Calculations on KScGe2O6 (C2/c, monoclinic) with DFT-r2SCAN yield a ΔEf of -2.43 eV/atom.